Within PBEsol, MgOSc$_{2}$ (space group R-3m, #166) is found to have a room-temperature resistivity of 49.1 μΩ-cm.
Within r2SCAN, AgAl$_{3}$Ti$_{4}$ (space group I4/mmm, #139) is found to have a room-temperature resistivity of 30.4 μΩ-cm.
InAuNiSn (space group P3m1) (-0.75% biaxial strain in the (11-20) plane) was studied in PBEsol, where its room-temperature resistivity equals 7.9 μΩ-cm.
As$_{2}$Ba$_{2}$NiZn (space group P-6m2, #187) was studied in r2SCAN (remark: doubtful), where its room-temperature resistivity equals 111.1 μΩ-cm.
Within r2SCAN, Au$_{5}$Sr (space group P6/mmm, #191) (on the lattice of SrPt5) (remark: doubtful) is found to have a room-temperature resistivity of 23.2 μΩ-cm.
ordered CaGe$_{0.5}$Si$_{0.5}$ (space group Amm2, #38) was studied in PBEsol, where its room-temperature resistivity equals 34.6 μΩ-cm.
Within PBEsol, CuLa$_{2}$Sc (space group P4mm, #99) (on the lattice of La2ScAg) (remark: doubtful) is found to have a room-temperature resistivity of 139.5 μΩ-cm.
Ga$_{2}$NP (space group R3m, #160) (+1% uniaxial strain along [1-100]) was studied in PBEsol (remark: doubtful), where its room-temperature resistivity equals 52.3 μΩ-cm.